Simulation summary

Within SevenNet-0 (machine-learned potential), α-SnO in P4/nmm (remark: doubtful: it includes the strain energy of another functional's geometry) is found to have an energy relative to the Cmc21 structure of -109.2 meV/atom.

Within GGA-PBE, BiPd in P6_3/mmc (remark: doubtful) is found to have an energy relative to the Cmc21 structure of -16.20 meV/atom.